bare Ru(10-10), etch step HCl(g) → Cl (on 2 Ru) + H (on 3 Ru) (HCl breaking its H-Cl bond), 0.92 nm² cell | RPBE//r2SCAN+rVV10 (remark: not checked against measurements; its electronic state is in doubt; r2SCAN+rVV10's magnetism here may be an artefact) | reaction energy (from the separated reactants to the product) -1.59 eV
reaction Sc(CH3C(O)CHC(CH2)O)(acac)2* → Sc(acac)2* + CH3C(O)CHC(CH2)O* on Al/Sc-terminated Al3Sc(111), acac: acetylacetonate | r2SCAN+rVV10//rev-vdW-DF2 (remark: this method puts whole depositions too far uphill) | reaction energy (each species adsorbed separately) 0.14 eV
elementary step CH₃CCHC(CH₃)O* + O* → CH₃CCHC(CH₂)O* + OH* on Mo(110) | RPBE//rev-vdW-DF2 (remark: not checked against measurements) | reaction energy (each species adsorbed separately) 0.75 eV
alpha-cristobalite SiO₂ (101) surface, single silanol coverage 4.9 /nm², reaction O-SiMe2(NMe2)* + MeOH → O-SiMe2(OMe)* + HNMe2 (co-reactant's ligand exchange; following O-H* + SiMe2(NMe2)2 → O-SiMe2(NMe2)* + HNMe2; the grafted Si is bonded to one O of the surface), slab model with a 1.63 nm² lateral cell | r2SCAN+rVV10 (remark: not checked against measurements; the by-product is still bonded) | reaction energy (from the separated reactants to the adsorbed products, before desorption) 0.27 eV
a-HfO₂ (6.7 OH/nm²), reaction O-H* + AlMe2(OiPr) → O-AlMe2* + iPrOH (AlMe2(OiPr) = isopropoxodimethylaluminium), 1.19 nm² of surface per supercell | ωB97M-V//r2SCAN+rVV10 (remark: not checked against measurements; one patch of a glass that a learned potential made) | reaction energy (from the separated reactants to the adsorbed products) -2.19 eV | reaction energy (from the separated reactants to the separated products) -1.68 eV | desorption energy of the gaseous product 0.51 eV
hydroxylated ZrO₂(1̄11) in the monoclinic phase, with 4.5 bridging OH/nm², reaction O-H* + Mo(NtBu)2(NMe2)2 → O-Mo(NtBu)2(NMe2)* + HNMe2 (Mo(NtBu)2(NMe2)2 = bis(tert-butylimido)bis(dimethylamido)molybdenum), 1.33 nm² of surface per supercell | ωB97M-V//r2SCAN+rVV10 (remark: not checked against measurements) | reaction energy (from the separated reactants to the adsorbed products) -1.62 eV | reaction energy (from the separated reactants to the separated products) -1.65 eV | desorption energy of the gaseous product -0.02 eV